RhHfTe4 (space group P2/m) / r2SCAN+rVV10 / mean interband ε2 from 800 to 2500 nm: 11
Ba3Pd2P2 (space group Immm) / r2SCAN+rVV10 / mean interband ε2 from 800 to 2500 nm: 8.0
PdCu2Zn (space group P4/mmm) / r²SCAN / mean interband ε2 from 800 to 2500 nm: 28
Ti2C (space group R-3m) / r²SCAN / mean interband ε2 from 800 to 2500 nm: 28
CrCo5Ga4 (space group P4/mmm) / r²SCAN / mean interband ε2 from 800 to 2500 nm: 31
La4BCl4 (space group C2/m) / r2SCAN+rVV10 / mean interband ε2 from 800 to 2500 nm: 14
Pd7Pt5 (space group C2/m) / r²SCAN / mean interband ε2 from 800 to 2500 nm: 51
MgRuGa (space group I4mm) / r²SCAN / mean interband ε2 from 800 to 2500 nm: 17